Simulation summary

crystal, system, method, remark, result
"Sr–Te pair (neutral atoms, isolated)", "lowest state found, classical two-body scattering using the repulsive portion of V(R), COM collision energy", scalar-relativistic MP2, not checked against measurements, momentum transfer cross-section σmt at a collision energy of 100 eV 5.73 Å²; momentum transfer cross-section σmt at a collision energy of 300 eV 3.47 Å²; momentum transfer cross-section σmt at a collision energy of 1000 eV 1.88 Å²; momentum transfer cross-section σmt at a collision energy of 3000 eV 0.990 Å²
an isolated pair of neutral Al and Ir atoms, "lowest electronic state found, classical scattering by the repulsive part of the potential, by centre-of-mass energy", scalar-relativistic PBE0, not checked against measurements, momentum transfer cross-section σmt at a collision energy of 100 eV 3.83 Å²; momentum transfer cross-section σmt at a collision energy of 300 eV 2.38 Å²; momentum transfer cross-section σmt at a collision energy of 1000 eV 1.24 Å²; momentum transfer cross-section σmt at a collision energy of 3000 eV 0.629 Å²
"C–Te pair (neutral atoms, isolated)", "lowest state found, classical two-body scattering using the repulsive portion of V(R), COM collision energy", scalar-relativistic MP2, not checked against measurements, momentum transfer cross-section σmt at a collision energy of 100 eV 2.97 Å²; momentum transfer cross-section σmt at a collision energy of 300 eV 1.67 Å²; momentum transfer cross-section σmt at a collision energy of 1000 eV 0.791 Å²; momentum transfer cross-section σmt at a collision energy of 3000 eV 0.341 Å²
"H–Si pair (neutral atoms, isolated)", "lowest state found, classical two-body scattering using the repulsive portion of V(R), COM collision energy", scalar-relativistic Hartree-Fock, not checked against measurements, momentum transfer cross-section σmt at a collision energy of 100 eV 0.706 Å²; momentum transfer cross-section σmt at a collision energy of 300 eV 0.248 Å²; momentum transfer cross-section σmt at a collision energy of 1000 eV 0.0684 Å²
"Pd–Pt pair (neutral atoms, isolated)", "lowest state found, classical two-body scattering using the repulsive portion of V(R), COM collision energy", scalar-relativistic Hartree-Fock, not checked against measurements, momentum transfer cross-section σmt at a collision energy of 100 eV 5.29 Å²; momentum transfer cross-section σmt at a collision energy of 300 eV 3.46 Å²; momentum transfer cross-section σmt at a collision energy of 1000 eV 2.05 Å²; momentum transfer cross-section σmt at a collision energy of 3000 eV 1.17 Å²
"Ca–Mo pair (neutral atoms, isolated)", "lowest state found, classical two-body scattering using the repulsive portion of V(R), COM collision energy", scalar-relativistic CCSD(T), "not checked against measurements; less sure, as one determinant describes the pair poorly", momentum transfer cross-section σmt at a collision energy of 100 eV 3.99 Å²; momentum transfer cross-section σmt at a collision energy of 300 eV 2.45 Å²; momentum transfer cross-section σmt at a collision energy of 1000 eV 1.30 Å²; momentum transfer cross-section σmt at a collision energy of 3000 eV 0.638 Å²
an isolated pair of neutral As and Os atoms, "lowest electronic state found, classical scattering by the repulsive part of the potential, by centre-of-mass energy", scalar-relativistic PBE0, not checked against measurements, momentum transfer cross-section σmt at a collision energy of 100 eV 4.67 Å²; momentum transfer cross-section σmt at a collision energy of 300 eV 3.05 Å²; momentum transfer cross-section σmt at a collision energy of 1000 eV 1.72 Å²; momentum transfer cross-section σmt at a collision energy of 3000 eV 0.967 Å²
"P–Ag pair (neutral atoms, isolated)", "lowest state found, classical two-body scattering using the repulsive portion of V(R), COM collision energy", scalar-relativistic PBE0, not checked against measurements, momentum transfer cross-section σmt at a collision energy of 100 eV 3.71 Å²; momentum transfer cross-section σmt at a collision energy of 300 eV 2.33 Å²; momentum transfer cross-section σmt at a collision energy of 1000 eV 1.21 Å²; momentum transfer cross-section σmt at a collision energy of 3000 eV 0.582 Å²
an isolated pair of neutral Mn and Nb atoms, "lowest electronic state found, classical scattering by the repulsive part of the potential, by centre-of-mass energy", scalar-relativistic LDA, not checked against measurements, momentum transfer cross-section σmt at a collision energy of 100 eV 3.43 Å²; momentum transfer cross-section σmt at a collision energy of 300 eV 2.29 Å²; momentum transfer cross-section σmt at a collision energy of 1000 eV 1.34 Å²; momentum transfer cross-section σmt at a collision energy of 3000 eV 0.693 Å²
"Mn–Pb pair (neutral atoms, isolated)", "lowest state found, classical two-body scattering using the repulsive portion of V(R), COM collision energy", scalar-relativistic PBE0, not checked against measurements, momentum transfer cross-section σmt at a collision energy of 100 eV 4.91 Å²; momentum transfer cross-section σmt at a collision energy of 300 eV 3.03 Å²; momentum transfer cross-section σmt at a collision energy of 1000 eV 1.65 Å²; momentum transfer cross-section σmt at a collision energy of 3000 eV 0.906 Å²
"Ge–Hg pair (neutral atoms, isolated)", "lowest state found, classical two-body scattering using the repulsive portion of V(R), COM collision energy", scalar-relativistic LDA, not checked against measurements, momentum transfer cross-section σmt at a collision energy of 100 eV 4.80 Å²; momentum transfer cross-section σmt at a collision energy of 300 eV 3.15 Å²; momentum transfer cross-section σmt at a collision energy of 1000 eV 1.78 Å²; momentum transfer cross-section σmt at a collision energy of 3000 eV 0.986 Å²
an isolated pair of neutral Co and Br atoms, "lowest electronic state found, classical scattering by the repulsive part of the potential, by centre-of-mass energy", scalar-relativistic Hartree-Fock, not checked against measurements, momentum transfer cross-section σmt at a collision energy of 100 eV 3.82 Å²; momentum transfer cross-section σmt at a collision energy of 300 eV 2.36 Å²; momentum transfer cross-section σmt at a collision energy of 1000 eV 1.28 Å²; momentum transfer cross-section σmt at a collision energy of 3000 eV 0.648 Å²
"Si–Ga pair (neutral atoms, isolated)", "lowest state found, classical two-body scattering using the repulsive portion of V(R), COM collision energy", scalar-relativistic MP2, "not checked against measurements; less sure, as one determinant describes the pair poorly", momentum transfer cross-section σmt at a collision energy of 300 eV 1.80 Å²; momentum transfer cross-section σmt at a collision energy of 1000 eV 0.921 Å²; momentum transfer cross-section σmt at a collision energy of 3000 eV 0.427 Å²
"Si–W pair (neutral atoms, isolated)", "lowest state found, classical two-body scattering using the repulsive portion of V(R), COM collision energy", scalar-relativistic r2SCAN, not checked against measurements, momentum transfer cross-section σmt at a collision energy of 100 eV 3.93 Å²; momentum transfer cross-section σmt at a collision energy of 300 eV 2.42 Å²; momentum transfer cross-section σmt at a collision energy of 1000 eV 1.25 Å²; momentum transfer cross-section σmt at a collision energy of 3000 eV 0.636 Å²
"N–Cd pair (neutral atoms, isolated)", "lowest state found, classical two-body scattering using the repulsive portion of V(R), COM collision energy", scalar-relativistic r2SCAN, not checked against measurements, momentum transfer cross-section σmt at a collision energy of 100 eV 2.74 Å²; momentum transfer cross-section σmt at a collision energy of 300 eV 1.59 Å²; momentum transfer cross-section σmt at a collision energy of 1000 eV 0.799 Å²; momentum transfer cross-section σmt at a collision energy of 3000 eV 0.357 Å²
"Mn–Mo pair (neutral atoms, isolated)", "lowest state found, classical two-body scattering using the repulsive portion of V(R), COM collision energy", scalar-relativistic LDA, not checked against measurements, momentum transfer cross-section σmt at a collision energy of 100 eV 3.46 Å²; momentum transfer cross-section σmt at a collision energy of 300 eV 2.30 Å²; momentum transfer cross-section σmt at a collision energy of 1000 eV 1.34 Å²; momentum transfer cross-section σmt at a collision energy of 3000 eV 0.702 Å²
"Sc–Zr pair (neutral atoms, isolated)", "lowest state found, classical two-body scattering using the repulsive portion of V(R), COM collision energy", scalar-relativistic PBE0, not checked against measurements, momentum transfer cross-section σmt at a collision energy of 100 eV 4.01 Å²; momentum transfer cross-section σmt at a collision energy of 300 eV 2.47 Å²; momentum transfer cross-section σmt at a collision energy of 1000 eV 1.30 Å²; momentum transfer cross-section σmt at a collision energy of 3000 eV 0.633 Å²
"B–In pair (neutral atoms, isolated)", "lowest state found, classical two-body scattering using the repulsive portion of V(R), COM collision energy", scalar-relativistic LDA, not checked against measurements, momentum transfer cross-section σmt at a collision energy of 100 eV 2.53 Å²; momentum transfer cross-section σmt at a collision energy of 300 eV 1.43 Å²; momentum transfer cross-section σmt at a collision energy of 1000 eV 0.668 Å²; momentum transfer cross-section σmt at a collision energy of 3000 eV 0.284 Å²
an isolated pair of neutral O and Tl atoms, "lowest electronic state found, classical scattering by the repulsive part of the potential, by centre-of-mass energy", scalar-relativistic LDA, not checked against measurements, momentum transfer cross-section σmt at a collision energy of 100 eV 3.19 Å²; momentum transfer cross-section σmt at a collision energy of 300 eV 1.95 Å²; momentum transfer cross-section σmt at a collision energy of 1000 eV 1.01 Å²; momentum transfer cross-section σmt at a collision energy of 3000 eV 0.487 Å²
an isolated pair of neutral W and Ir atoms, "lowest electronic state found, classical scattering by the repulsive part of the potential, by centre-of-mass energy", scalar-relativistic r2SCAN, not checked against measurements, momentum transfer cross-section σmt at a collision energy of 100 eV 5.11 Å²; momentum transfer cross-section σmt at a collision energy of 300 eV 3.54 Å²; momentum transfer cross-section σmt at a collision energy of 1000 eV 2.17 Å²; momentum transfer cross-section σmt at a collision energy of 3000 eV 1.29 Å²
an isolated pair of neutral Al and P atoms, "lowest electronic state found, classical scattering by the repulsive part of the potential, by centre-of-mass energy", scalar-relativistic PBE0, not checked against measurements, momentum transfer cross-section σmt at a collision energy of 100 eV 2.73 Å²; momentum transfer cross-section σmt at a collision energy of 300 eV 1.45 Å²; momentum transfer cross-section σmt at a collision energy of 1000 eV 0.673 Å²; momentum transfer cross-section σmt at a collision energy of 3000 eV 0.266 Å²
"Sc–Zn pair (neutral atoms, isolated)", "lowest state found, classical two-body scattering using the repulsive portion of V(R), COM collision energy", scalar-relativistic r2SCAN, not checked against measurements, momentum transfer cross-section σmt at a collision energy of 100 eV 3.44 Å²; momentum transfer cross-section σmt at a collision energy of 300 eV 2.02 Å²; momentum transfer cross-section σmt at a collision energy of 1000 eV 1.04 Å²; momentum transfer cross-section σmt at a collision energy of 3000 eV 0.532 Å²
an isolated pair of neutral Si and As atoms, "lowest electronic state found, classical scattering by the repulsive part of the potential, by centre-of-mass energy", scalar-relativistic r2SCAN, not checked against measurements, momentum transfer cross-section σmt at a collision energy of 100 eV 3.29 Å²; momentum transfer cross-section σmt at a collision energy of 300 eV 1.89 Å²; momentum transfer cross-section σmt at a collision energy of 1000 eV 0.965 Å²; momentum transfer cross-section σmt at a collision energy of 3000 eV 0.447 Å²
an isolated pair of neutral Br and In atoms, "lowest electronic state found, classical scattering by the repulsive part of the potential, by centre-of-mass energy", scalar-relativistic Hartree-Fock, not checked against measurements, momentum transfer cross-section σmt at a collision energy of 100 eV 4.90 Å²; momentum transfer cross-section σmt at a collision energy of 300 eV 3.09 Å²; momentum transfer cross-section σmt at a collision energy of 1000 eV 1.74 Å²; momentum transfer cross-section σmt at a collision energy of 3000 eV 0.902 Å²